First-principles data

| Compound | Case | Method | Remark | +3/+2 trap level above the GaN valence band edge [eV] |
|---|---|---|---|---|
| oxygen-vacancy–hydrogen complex near the interface of SiO₂-capped GaN(11̄00) | depth in a-SiO₂ = 0.7 Å, relative to interface 1 | r²SCAN | one site in one model; a metastable level in HSE06; the passivant doesn't stay bonded at the defect; its depth differs with its charge; the same calculation in HSE06 missed its lab check | 0.44 |